We ran DFT-PBEsol on the (11-20) surface of Zr4ZnGaC2 (P-6m2) (8.2 Å film) and found that its surface energy σ is 1.92 J/m².
We ran r²SCAN+SOC on the (11-20) facet of Hf2 N4 Nb1 Zr1 (#187) (film thickness 4.6 Å) (remark: doubtful: it includes the strain energy of another functional's geometry) and found that its surface energy σ is 2.51 J/m².
When the (11-20) facet of Ni3 Ru5 (#187) (film thickness 4.0 Å) is calculated with DFT-PBEsol, the surface energy σ is 3.19 J/m².
When the (11-20) facet of P2 Y1 Zr1 (#166) (film thickness 13.3 Å) is calculated with DFT-r2SCAN, the surface energy σ is 1.60 J/m².